DFT results

Task: estimate the r2SCAN meta-GGA result for NaPrTc2O6 in R32.
Answer: volumetric mass density 6.38 g/cc and decomposition energy (negative if stable) -16 meV/atom

Task: estimate the r2SCAN meta-GGA result for Fe3O4(OH) in Cm.
Answer: formation energy -1.49 eV per atom

Task: estimate the r2SCAN meta-GGA result for CdAs$_{2}$P$_{2}$ in #14.
Answer: net magnetic moment μ 0.00 μB per atom

Q: What does HSE06 hybrid DFT give for ZrYLiO$_{4}$ in #57?
A: The calculated VBM–CBM gap is 5.12 eV.